Calculated properties

zinc-blende gallium monophosphide, substitutional gold on the gallium site, charge -2, atom: Ga with 4 P at 2.31 to 2.38 Å, 3.8 Å from the defect by r²SCAN -> ground-state partial charge on gallium from Bader analysis 0.79 e, defect-induced change in the Bader charge on gallium -0.01 e
surface dissociation step H<sub>2</sub>(ad) → 2 H(ad) on iridium(111) with a pre-existing iodine coverage of 5.8 atoms per nm², surface cell area 1.03 nm² by optB88-vdW//rev-vdW-DF2 (remark: not checked against measurements; an adsorbed state may be short-lived; only a state on top of the layer, and a chemisorbed one may have been missed) -> ΔE<sub>r</sub> (each adsorbed species calculated separately) -0.77 eV
wurtzite ZnO (P63mc), Li on Zn's site next to Na on Zn's site, charge -1, spin 1/2, about C1 symmetry, nucleus: Zn with 4 O at 1.95 to 1.99 Å, 4.7 Å from the atom with the most spin by HSE (remark: the isotropic part lacks core polarization) -> isotropic hyperfine coupling constant of ⁶⁷Zn -2.15 MHz, axial hyperfine parameter b(⁶⁷Zn) (where A∥ = a + 2b) 0.77 MHz
the reaction SiHCl3* → SiHCl2* + Cl* on Si-terminated Mo3Si(110) precovered with 3.7 N(CH3)2 per nm², 1.35 nm² cell by rev-vdW-DF2 (remark: not checked against measurements; the layer rearranges into a higher form than its reference, and a lower one may exist; the search may have missed a lower arrangement of the layer) -> ΔE<sub>r</sub> (each adsorbed species calculated separately) -0.91 eV